Simulation summary

Calculations on MgCuSb [F-43m] with HSE06 yield a calculated energy gap of 0.81 eV.